trigonal Bi2CaMg2 (space group #164), electron carriers by r2SCAN+SOC (remark: The undoped crystal's own electrons and holes change the coefficient by 10 μV/K or more up to 10¹⁸ per cm³ at 600 K and up to 10¹⁹ at 900 K, and the second set's often at heavier doping and lower temperature too. Those values hang on the gap, and on giving electrons and holes the same relaxation time. r2SCAN usually makes a gap too narrow. HSE06 gives these bands a gap of 0.51 eV) -> Seebeck coefficient at 900 K and a carrier concentration of 1e+18 cm⁻³ -136 μV/K, Seebeck coefficient at 900 K and a carrier concentration of 1e+19 cm⁻³ -398 μV/K, Seebeck coefficient at 900 K and a carrier concentration of 1e+20 cm⁻³ -277 μV/K, Seebeck coefficient at 900 K and a carrier concentration of 1e+21 cm⁻³ -106 μV/K
monoclinic Bi2O6S (space group #15), electron carriers by HSE06+SOC -> Seebeck coefficient at 900 K and a carrier concentration of 1e+18 cm⁻³ -720 μV/K, Seebeck coefficient at 900 K and a carrier concentration of 1e+19 cm⁻³ -522 μV/K, Seebeck coefficient at 900 K and a carrier concentration of 1e+20 cm⁻³ -327 μV/K, Seebeck coefficient at 900 K and a carrier concentration of 1e+21 cm⁻³ -157 μV/K
monoclinic Cu2HfSe3 (space group #12), electron carriers by r2SCAN+SOC (remark: The undoped crystal's own electrons and holes change the coefficient by 10 μV/K or more up to 10¹⁸ per cm³ at 600 K and up to 10¹⁹ at 900 K, and the second set's often at heavier doping and lower temperature too. Those values hang on the gap, and on giving electrons and holes the same relaxation time. r2SCAN usually makes a gap too narrow. HSE06 gives these bands a gap of 1.21 eV) -> Seebeck coefficient at 900 K and a carrier concentration of 1e+18 cm⁻³ -237 μV/K, Seebeck coefficient at 900 K and a carrier concentration of 1e+19 cm⁻³ -406 μV/K, Seebeck coefficient at 900 K and a carrier concentration of 1e+20 cm⁻³ -251 μV/K, Seebeck coefficient at 900 K and a carrier concentration of 1e+21 cm⁻³ -73 μV/K
orthorhombic K2Te2Zn (space group #72), electron carriers by r2SCAN+SOC -> Seebeck coefficient at 900 K and a carrier concentration of 1e+18 cm⁻³ -644 μV/K, Seebeck coefficient at 900 K and a carrier concentration of 1e+19 cm⁻³ -447 μV/K, Seebeck coefficient at 900 K and a carrier concentration of 1e+20 cm⁻³ -254 μV/K, Seebeck coefficient at 900 K and a carrier concentration of 1e+21 cm⁻³ -101 μV/K
tetragonal silver orthosilicate (space group #86), holes in the valence band by r2SCAN+SOC (remark: The undoped crystal's own electrons and holes change the coefficient by 10 μV/K or more up to 10¹⁸ per cm³ at 900 K, and the second set's often at heavier doping and lower temperature too. Those values hang on the gap, and on giving electrons and holes the same relaxation time. r2SCAN usually makes a gap too narrow. HSE06 gives these bands a gap of 1.84 eV) -> Seebeck coefficient at 900 K and a carrier concentration of 1e+18 cm⁻³ 321 μV/K, Seebeck coefficient at 900 K and a carrier concentration of 1e+19 cm⁻³ 526 μV/K, Seebeck coefficient at 900 K and a carrier concentration of 1e+20 cm⁻³ 337 μV/K, Seebeck coefficient at 900 K and a carrier concentration of 1e+21 cm⁻³ 152 μV/K
tetragonal strontium orthostannate (space group #138), electron carriers by r2SCAN+SOC -> Seebeck coefficient at 900 K and a carrier concentration of 1e+18 cm⁻³ -522 μV/K, Seebeck coefficient at 900 K and a carrier concentration of 1e+19 cm⁻³ -326 μV/K, Seebeck coefficient at 900 K and a carrier concentration of 1e+20 cm⁻³ -147 μV/K
hexagonal Ca5FP3 (space group #193), holes in the valence band by r2SCAN+SOC -> Seebeck coefficient at 900 K and a carrier concentration of 1e+18 cm⁻³ 452 μV/K, Seebeck coefficient at 900 K and a carrier concentration of 1e+19 cm⁻³ 268 μV/K, Seebeck coefficient at 900 K and a carrier concentration of 1e+20 cm⁻³ 109 μV/K
ZnPtTeO6 (space group P-31c), electrons by r2SCAN+SOC -> Seebeck coefficient at 900 K and a carrier concentration of 1e+18 cm⁻³ -561 μV/K, Seebeck coefficient at 900 K and a carrier concentration of 1e+19 cm⁻³ -367 μV/K, Seebeck coefficient at 900 K and a carrier concentration of 1e+20 cm⁻³ -202 μV/K, Seebeck coefficient at 900 K and a carrier concentration of 1e+21 cm⁻³ -108 μV/K